Calculations on the yttrium-aluminum pair (YHf–AlHf) in o-HfO2 in Pca2_1 (ground-state structure at each charge state q) with HSE06 (remark: not checked against measurements) yield a relaxation volume of the defect with charge -2, electron chemical potential at the VBM of 4.8 Å³, an Ω_rel for q = -2 with E_F at the conduction-band minimum of 1.9 Å³, a slope of defect formation energy vs. (001) biaxial tensile strain, charge state -2, Fermi level at VBM of -48 meV/% and a rate of change of formation energy with axial tensile strain, stress applied along [100] only, charge -2, electron chemical potential at the valence band maximum of 10 meV/%.

Calculations on interstitial Br in hexagonal La2O3 in P-3m1 (in the lowest form on its migration path) with PBEsol (remark: not checked against measurements) yield a relaxation volume of the defect with charge -1, electron chemical potential at the VBM of 41.9 Å³ and an Ω_rel for q = -1 with E_F at the conduction-band minimum of 41.6 Å³.